AgIn3La2 in P3m1 was studied in MS1, where its ΔHf equals -0.62 eV atom⁻¹.

NaInSeTe in R3m was studied in vdW-DF-C09, where its ΔHf equals -0.61 eV atom⁻¹.

Within HSE06, B2InNb2 in Cmmm is found to have a ΔHf of -0.49 eV atom⁻¹.

Within SCAN+rVV10, CaPt2Y in Amm2 (remark: doubtful: it includes the strain energy of another functional's geometry) is found to have a ΔHf of -1.23 eV atom⁻¹.

Within vdW-DF-cx, Au6LiAg in Cmmm is found to have a ΔHf of -0.17 eV atom⁻¹.

CaPtSe6 in P-1 was studied in PBEsol+SOC (remark: doubtful: it includes the strain energy of another functional's geometry), where its ΔHf equals -0.44 eV atom⁻¹.

PtTe in R3m was studied in HSE06, where its ΔHf equals -0.39 eV atom⁻¹.

Within PBEsol, ordered In0.5Ga0.5P in Cm is found to have a ΔHf of -0.28 eV atom⁻¹.